Computed values

amorphous form of InGaZnO₄, In atom (bonded to 5 O; 3.04 Å from the defect) at interstitial H (charge +1; as a hydroxyl; nearest metals In at 2.5 Å, Ga at 2.6 Å, Ga at 2.7 Å, Zn at 2.7 Å and In at 3.0 Å) by HSE06 on r2SCAN geometries (remark: such values missed their lab check, which had only other elements; a learned potential made the glass) → quadrupole coupling C_Q of ¹¹⁵In -244 MHz